Simulation summary

coherently strained Ni on Ag(111) by rev-vdW-DF2 (remark: the same calculation in r2SCAN+rVV10 missed its lab check on wetting) -> differential formation energy per atom of monolayer 1, unstrained bulk metal reference (wetting if negative) 1.11 eV, incremental formation energy per atom of layer 2 vs. unstrained bulk metal 0.31 eV, incremental formation energy per atom of layer 3 vs. unstrained bulk metal 0.45 eV, Δγ for the first monolayer, bulk-metal reference 2.43 J/m2, ΔE_bury per atom (first ML beneath one substrate layer) -0.44 eV
pseudomorphic Ta on bare θ-TaN(0001), ending in Ta by rev-vdW-DF2 (remark: the same calculation in r2SCAN+rVV10 missed its lab check on wetting) -> differential formation energy per atom of monolayer 1, unstrained bulk metal reference (wetting if negative) -0.17 eV, incremental formation energy per atom of layer 2 vs. unstrained bulk metal 0.10 eV, incremental formation energy per atom of layer 3 vs. unstrained bulk metal 0.11 eV, Δγ for the first monolayer, bulk-metal reference -0.37 J/m2, E_b per atom at 1 ML vs. free atoms (positive = bound) 8.43 eV
pseudomorphic Ru on Rh(100) by rev-vdW-DF2 (remark: the same calculation in r2SCAN+rVV10 missed its lab check on wetting) -> differential formation energy per atom of monolayer 1, unstrained bulk metal reference (wetting if negative) 0.46 eV, incremental formation energy per atom of layer 2 vs. unstrained bulk metal -0.02 eV, incremental formation energy per atom of layer 3 vs. unstrained bulk metal 0.16 eV, Δγ for the first monolayer, bulk-metal reference 1.01 J/m2, E_b per atom at 1 ML vs. free atoms (positive = bound) 6.70 eV, ΔE_bury per atom (first ML beneath one substrate layer) -0.50 eV
pseudomorphic Re on Ir(111) by r2SCAN+rVV10 (remark: this method missed its lab check on wetting) -> differential formation energy per atom of monolayer 1, unstrained bulk metal reference (wetting if negative) 0.09 eV, incremental formation energy per atom of layer 2 vs. unstrained bulk metal -0.19 eV, incremental formation energy per atom of layer 3 vs. unstrained bulk metal -0.04 eV, Δγ for the first monolayer, bulk-metal reference 0.21 J/m2, E_b per atom at 1 ML vs. free atoms (positive = bound) 7.87 eV, ΔE_bury per atom (first ML beneath one substrate layer) -0.77 eV
epitaxial Rh film lattice-matched in plane to bare cubic TaN(100) by PBEsol (remark: the same calculation in r2SCAN+rVV10 missed its lab check on wetting; depends on the slab's thickness, as the crystal is unstable; includes a change of the substrate itself; a soft, vacancy-free slab, unlike the real crystal; the slab's layers can slide, which moves energies by 0.2 eV) -> differential formation energy per atom of monolayer 1, unstrained bulk metal reference (wetting if negative) 0.56 eV, Δγ for the first monolayer, bulk-metal reference 0.94 J/m2, E_b per atom at 1 ML vs. free atoms (positive = bound) 6.11 eV
coherently strained Mo on Zn(0001) by RPBE (remark: the same calculation in r2SCAN+rVV10 missed its lab check on wetting) -> differential formation energy per atom of monolayer 1, unstrained bulk metal reference (wetting if negative) 1.33 eV, Δγ for the first monolayer, bulk-metal reference 3.44 J/m2, E_b per atom at 1 ML vs. free atoms (positive = bound) 4.32 eV, ΔE_bury per atom (first ML beneath one substrate layer) -0.56 eV
coherently strained Fe on Ag(111) by rev-vdW-DF2 (remark: the same calculation in r2SCAN+rVV10 missed its lab check on wetting) -> differential formation energy per atom of monolayer 1, unstrained bulk metal reference (wetting if negative) 1.39 eV, incremental formation energy per atom of layer 2 vs. unstrained bulk metal 0.02 eV, incremental formation energy per atom of layer 3 vs. unstrained bulk metal 0.54 eV, Δγ for the first monolayer, bulk-metal reference 3.04 J/m2, E_b per atom at 1 ML vs. free atoms (positive = bound) 3.65 eV, ΔE_bury per atom (first ML beneath one substrate layer) -0.42 eV
coherently strained V on Ti(0001) by rev-vdW-DF2 (remark: the same calculation in r2SCAN+rVV10 missed its lab check on wetting; the slab's magnetism may be an artefact; a layer relaxed to another structure in this method) -> differential formation energy per atom of monolayer 1, unstrained bulk metal reference (wetting if negative) 0.56 eV, incremental formation energy per atom of layer 2 vs. unstrained bulk metal -0.08 eV, incremental formation energy per atom of layer 3 vs. unstrained bulk metal 0.31 eV, Δγ for the first monolayer, bulk-metal reference 1.21 J/m2, ΔE_bury per atom (first ML beneath one substrate layer) -0.28 eV
pseudomorphic Zr/MgO(100) with a clean substrate surface by r2SCAN+rVV10 (remark: this method missed its lab check on wetting) -> differential formation energy per atom of monolayer 1, unstrained bulk metal reference (wetting if negative) 1.19 eV, incremental formation energy per atom of layer 2 vs. unstrained bulk metal -0.18 eV, incremental formation energy per atom of layer 3 vs. unstrained bulk metal 0.16 eV, Δγ for the first monolayer, bulk-metal reference 2.17 J/m2, E_b per atom at 1 ML vs. free atoms (positive = bound) 4.76 eV
pseudomorphic Hf/TaC(100) with a clean substrate surface by r2SCAN+rVV10 (remark: this method missed its lab check on wetting) -> differential formation energy per atom of monolayer 1, unstrained bulk metal reference (wetting if negative) -0.12 eV, incremental formation energy per atom of layer 2 vs. unstrained bulk metal -0.17 eV, incremental formation energy per atom of layer 3 vs. unstrained bulk metal 0.13 eV, Δγ for the first monolayer, bulk-metal reference -0.20 J/m2, E_b per atom at 1 ML vs. free atoms (positive = bound) 6.81 eV
coherently strained Ru on Au(100) by r2SCAN+rVV10 (remark: this method missed its lab check on wetting) -> differential formation energy per atom of monolayer 1, unstrained bulk metal reference (wetting if negative) 1.78 eV, incremental formation energy per atom of layer 2 vs. unstrained bulk metal -0.18 eV, incremental formation energy per atom of layer 3 vs. unstrained bulk metal 0.84 eV, Δγ for the first monolayer, bulk-metal reference 3.40 J/m2, E_b per atom at 1 ML vs. free atoms (positive = bound) 4.89 eV, ΔE_bury per atom (first ML beneath one substrate layer) -0.74 eV
coherent epitaxial Mo layer on the clean WC(0001) surface with W as the outermost substrate layer by RPBE (remark: the same calculation in r2SCAN+rVV10 missed its lab check on wetting) -> differential formation energy per atom of monolayer 1, unstrained bulk metal reference (wetting if negative) 0.41 eV, incremental formation energy per atom of layer 2 vs. unstrained bulk metal 0.03 eV, incremental formation energy per atom of layer 3 vs. unstrained bulk metal 0.32 eV, Δγ for the first monolayer, bulk-metal reference 0.90 J/m2, E_b per atom at 1 ML vs. free atoms (positive = bound) 5.24 eV
coherently strained Ru on Re(0001) by r2SCAN+rVV10 (remark: this method missed its lab check on wetting) -> differential formation energy per atom of monolayer 1, unstrained bulk metal reference (wetting if negative) -0.33 eV, incremental formation energy per atom of layer 2 vs. unstrained bulk metal 0.31 eV, incremental formation energy per atom of layer 3 vs. unstrained bulk metal 0.01 eV, Δγ for the first monolayer, bulk-metal reference -0.80 J/m2, E_b per atom at 1 ML vs. free atoms (positive = bound) 7.00 eV, ΔE_bury per atom (first ML beneath one substrate layer) 0.30 eV
coherently strained Ti on Nb(110) by r2SCAN+rVV10 (remark: this method missed its lab check on wetting) -> differential formation energy per atom of monolayer 1, unstrained bulk metal reference (wetting if negative) -0.16 eV, incremental formation energy per atom of layer 2 vs. unstrained bulk metal 0.03 eV, incremental formation energy per atom of layer 3 vs. unstrained bulk metal 0.08 eV, Δγ for the first monolayer, bulk-metal reference -0.34 J/m2, E_b per atom at 1 ML vs. free atoms (positive = bound) 5.04 eV, ΔE_bury per atom (first ML beneath one substrate layer) 0.25 eV
pseudomorphic Ti/TaC(100) with a clean substrate surface by PBEsol (remark: the same calculation in r2SCAN+rVV10 missed its lab check on wetting) -> differential formation energy per atom of monolayer 1, unstrained bulk metal reference (wetting if negative) -0.03 eV, incremental formation energy per atom of layer 2 vs. unstrained bulk metal -0.22 eV, incremental formation energy per atom of layer 3 vs. unstrained bulk metal 0.12 eV, Δγ for the first monolayer, bulk-metal reference -0.05 J/m2, E_b per atom at 1 ML vs. free atoms (positive = bound) 5.85 eV
coherently strained Ag on Ta(110) by rev-vdW-DF2 (remark: the same calculation in r2SCAN+rVV10 missed its lab check on wetting) -> differential formation energy per atom of monolayer 1, unstrained bulk metal reference (wetting if negative) -0.42 eV, incremental formation energy per atom of layer 2 vs. unstrained bulk metal -0.11 eV, incremental formation energy per atom of layer 3 vs. unstrained bulk metal 0.06 eV, Δγ for the first monolayer, bulk-metal reference -0.86 J/m2, E_b per atom at 1 ML vs. free atoms (positive = bound) 3.18 eV, ΔE_bury per atom (first ML beneath one substrate layer) 1.32 eV
coherently strained Ag on Al(111) by r2SCAN+rVV10 (remark: this method missed its lab check on wetting) -> differential formation energy per atom of monolayer 1, unstrained bulk metal reference (wetting if negative) 0.03 eV, incremental formation energy per atom of layer 2 vs. unstrained bulk metal 0.01 eV, incremental formation energy per atom of layer 3 vs. unstrained bulk metal 0.02 eV, Δγ for the first monolayer, bulk-metal reference 0.08 J/m2, E_b per atom at 1 ML vs. free atoms (positive = bound) 3.14 eV, ΔE_bury per atom (first ML beneath one substrate layer) -0.02 eV
coherently strained Mo on Nb(100) by rev-vdW-DF2 (remark: the same calculation in r2SCAN+rVV10 missed its lab check on wetting) -> differential formation energy per atom of monolayer 1, unstrained bulk metal reference (wetting if negative) 0.41 eV, incremental formation energy per atom of layer 2 vs. unstrained bulk metal 0.07 eV, incremental formation energy per atom of layer 3 vs. unstrained bulk metal 0.14 eV, Δγ for the first monolayer, bulk-metal reference 0.60 J/m2, E_b per atom at 1 ML vs. free atoms (positive = bound) 6.35 eV, ΔE_bury per atom (first ML beneath one substrate layer) -0.55 eV
coherently strained Zn on Cu(100) by RPBE (remark: the same calculation in r2SCAN+rVV10 missed its lab check on wetting) -> differential formation energy per atom of monolayer 1, unstrained bulk metal reference (wetting if negative) -0.28 eV, incremental formation energy per atom of layer 2 vs. unstrained bulk metal 0.04 eV, incremental formation energy per atom of layer 3 vs. unstrained bulk metal 0.07 eV, Δγ for the first monolayer, bulk-metal reference -0.66 J/m2, E_b per atom at 1 ML vs. free atoms (positive = bound) 1.02 eV, ΔE_bury per atom (first ML beneath one substrate layer) 0.17 eV
pseudomorphic Nb on Ag(111) by rev-vdW-DF2 (remark: the same calculation in r2SCAN+rVV10 missed its lab check on wetting) -> differential formation energy per atom of monolayer 1, unstrained bulk metal reference (wetting if negative) 1.17 eV, incremental formation energy per atom of layer 2 vs. unstrained bulk metal -0.10 eV, incremental formation energy per atom of layer 3 vs. unstrained bulk metal 0.12 eV, Δγ for the first monolayer, bulk-metal reference 2.55 J/m2, ΔE_bury per atom (first ML beneath one substrate layer) -0.57 eV
coherently strained Re on Rh(100) by RPBE (remark: the same calculation in r2SCAN+rVV10 missed its lab check on wetting) -> differential formation energy per atom of monolayer 1, unstrained bulk metal reference (wetting if negative) 0.64 eV, incremental formation energy per atom of layer 2 vs. unstrained bulk metal 0.02 eV, incremental formation energy per atom of layer 3 vs. unstrained bulk metal -0.03 eV, Δγ for the first monolayer, bulk-metal reference 1.39 J/m2, E_b per atom at 1 ML vs. free atoms (positive = bound) 6.40 eV, ΔE_bury per atom (first ML beneath one substrate layer) -1.16 eV
pseudomorphic Ag on Pd(110) by rev-vdW-DF2 (remark: the same calculation in r2SCAN+rVV10 missed its lab check on wetting) -> differential formation energy per atom of monolayer 1, unstrained bulk metal reference (wetting if negative) -0.51 eV, incremental formation energy per atom of layer 2 vs. unstrained bulk metal -0.05 eV, incremental formation energy per atom of layer 3 vs. unstrained bulk metal -0.01 eV, Δγ for the first monolayer, bulk-metal reference -0.75 J/m2, E_b per atom at 1 ML vs. free atoms (positive = bound) 3.27 eV, ΔE_bury per atom (first ML beneath one substrate layer) 0.40 eV
coherent epitaxial Cu layer on an fcc Co(110) substrate by RPBE (remark: the same calculation in r2SCAN+rVV10 missed its lab check on wetting) -> differential formation energy per atom of monolayer 1, unstrained bulk metal reference (wetting if negative) -0.17 eV, incremental formation energy per atom of layer 2 vs. unstrained bulk metal -0.03 eV, incremental formation energy per atom of layer 3 vs. unstrained bulk metal -0.02 eV, Δγ for the first monolayer, bulk-metal reference -0.31 J/m2, E_b per atom at 1 ML vs. free atoms (positive = bound) 3.21 eV, ΔE_bury per atom (first ML beneath one substrate layer) 0.62 eV
coherently strained Pt on Ir(110) by RPBE (remark: the same calculation in r2SCAN+rVV10 missed its lab check on wetting) -> differential formation energy per atom of monolayer 1, unstrained bulk metal reference (wetting if negative) -0.53 eV, incremental formation energy per atom of layer 2 vs. unstrained bulk metal -0.10 eV, incremental formation energy per atom of layer 3 vs. unstrained bulk metal 0.09 eV, Δγ for the first monolayer, bulk-metal reference -0.79 J/m2, E_b per atom at 1 ML vs. free atoms (positive = bound) 5.36 eV, ΔE_bury per atom (first ML beneath one substrate layer) 0.76 eV
coherently strained Ti on Au(111) by PBEsol (remark: the same calculation in r2SCAN+rVV10 missed its lab check on wetting) -> differential formation energy per atom of monolayer 1, unstrained bulk metal reference (wetting if negative) 0.29 eV, incremental formation energy per atom of layer 2 vs. unstrained bulk metal -0.23 eV, incremental formation energy per atom of layer 3 vs. unstrained bulk metal 0.08 eV, Δγ for the first monolayer, bulk-metal reference 0.65 J/m2, E_b per atom at 1 ML vs. free atoms (positive = bound) 5.53 eV, ΔE_bury per atom (first ML beneath one substrate layer) -0.99 eV
coherently strained V on Ir(111) by PBEsol (remark: the same calculation in r2SCAN+rVV10 missed its lab check on wetting) -> differential formation energy per atom of monolayer 1, unstrained bulk metal reference (wetting if negative) -0.21 eV, incremental formation energy per atom of layer 2 vs. unstrained bulk metal -0.13 eV, incremental formation energy per atom of layer 3 vs. unstrained bulk metal 0.09 eV, Δγ for the first monolayer, bulk-metal reference -0.53 J/m2, ΔE_bury per atom (first ML beneath one substrate layer) -1.14 eV
pseudomorphic Zr/ZrN(100) with a clean substrate surface by RPBE (remark: the same calculation in r2SCAN+rVV10 missed its lab check on wetting) -> differential formation energy per atom of monolayer 1, unstrained bulk metal reference (wetting if negative) 0.15 eV, incremental formation energy per atom of layer 2 vs. unstrained bulk metal -0.03 eV, Δγ for the first monolayer, bulk-metal reference 0.23 J/m2, E_b per atom at 1 ML vs. free atoms (positive = bound) 5.51 eV
pseudomorphic Au on monolayer MoS2 by PBEsol (remark: the same calculation in r2SCAN+rVV10 missed its lab check on wetting) -> differential formation energy per atom of monolayer 1, unstrained bulk metal reference (wetting if negative) 1.12 eV, incremental formation energy per atom of layer 2 vs. unstrained bulk metal 0.08 eV, incremental formation energy per atom of layer 3 vs. unstrained bulk metal -0.05 eV, Δγ for the first monolayer, bulk-metal reference 2.11 J/m2, E_b per atom at 1 ML vs. free atoms (positive = bound) 2.61 eV
epitaxial Zr lattice-matched in-plane to TiN(111), with a full layer of O at the positions of the next N atoms by rev-vdW-DF2 (remark: the same calculation in r2SCAN+rVV10 missed its lab check on wetting; an idealized termination) -> differential formation energy per atom of monolayer 1, unstrained bulk metal reference (wetting if negative) 0.44 eV, incremental formation energy per atom of layer 2 vs. unstrained bulk metal -0.18 eV, incremental formation energy per atom of layer 3 vs. unstrained bulk metal 0.09 eV, Δγ for the first monolayer, bulk-metal reference 0.92 J/m2, E_b per atom at 1 ML vs. free atoms (positive = bound) 5.91 eV
pseudomorphic Al on Mo(110) by RPBE (remark: the same calculation in r2SCAN+rVV10 missed its lab check on wetting) -> differential formation energy per atom of monolayer 1, unstrained bulk metal reference (wetting if negative) -0.73 eV, incremental formation energy per atom of layer 2 vs. unstrained bulk metal -0.16 eV, Δγ for the first monolayer, bulk-metal reference -1.65 J/m2, E_b per atom at 1 ML vs. free atoms (positive = bound) 3.89 eV, ΔE_bury per atom (first ML beneath one substrate layer) 0.70 eV
coherently strained Rh on Ni(111) by rev-vdW-DF2 (remark: the same calculation in r2SCAN+rVV10 missed its lab check on wetting; the program warned about an electronic state) -> differential formation energy per atom of monolayer 1, unstrained bulk metal reference (wetting if negative) 0.40 eV, incremental formation energy per atom of layer 2 vs. unstrained bulk metal 0.53 eV, Δγ for the first monolayer, bulk-metal reference 1.20 J/m2, E_b per atom at 1 ML vs. free atoms (positive = bound) 5.71 eV, ΔE_bury per atom (first ML beneath one substrate layer) 0.13 eV
coherently strained V on Os(0001) by PBEsol (remark: the same calculation in r2SCAN+rVV10 missed its lab check on wetting) -> differential formation energy per atom of monolayer 1, unstrained bulk metal reference (wetting if negative) -0.04 eV, incremental formation energy per atom of layer 2 vs. unstrained bulk metal -0.13 eV, incremental formation energy per atom of layer 3 vs. unstrained bulk metal 0.10 eV, Δγ for the first monolayer, bulk-metal reference -0.09 J/m2, ΔE_bury per atom (first ML beneath one substrate layer) -0.40 eV